Calculated properties

We ran LC-ωPBE-D3(BJ)/SMD//B3LYP-D4 with no outer waters and a literature proton hydration energy on the reaction [AsO2(HO2)2]⁻ + H2O ⇌ [AsO2(HO2)2(OH)]²⁻ + H⁺ in aqueous solution (ligand, in any protonation state: peroxide) (remark: the same calculation in ωB97M-V/SMD missed its lab check; the method's mean absolute error on like measurements is 4.1 log units) and found that its acid dissociation constant (pKa) at 25 °C is 14.4.
When the aqueous deprotonation reaction [Zn(C6H5O2)(H2O)4]⁺ → [Zn(C6H4O2)(H2O)4] + H⁺ (ligand, in any protonation state: catecholate) is calculated with ωB97M-V/SMD//B3LYP-D4 with no outer waters and a literature proton hydration energy (remark: this method missed its lab check; the method's mean absolute error on like measurements is 4.1 log units), the acid dissociation constant (pKa) at 25 °C is 6.1 and the standard molar Gibbs energy of reaction at 25 °C is 35.1 kJ/mol.
When the aqueous deprotonation step [MoO(O2)2(OH)]⁻ → [MoO2(O2)2]²⁻ + H⁺ (ligand, in any protonation state: peroxide) is calculated with DLPNO-CCSD(T)/CBS//B3LYP-D4 plus ωB97M-V/SMD solvation with no outer waters and a literature proton hydration energy (remark: the same calculation in ωB97M-V/SMD missed its lab check; the method's mean absolute error on like measurements is 4.4 log units), the acid dissociation constant (pKa) at 25 °C is 13.1.
We ran r2SCAN-D4/SMD//B3LYP-D4 with no outer waters and a literature proton hydration energy on the aqueous equilibrium [SbF(OH)3]⁻ + H2O ⇌ [SbF(OH)4]²⁻ + H⁺ (remark: the same calculation in ωB97M-V/SMD missed its lab check; the method's mean absolute error on like measurements is 4.0 log units) and found that its acid dissociation constant (pKa) at 25 °C is 24.7.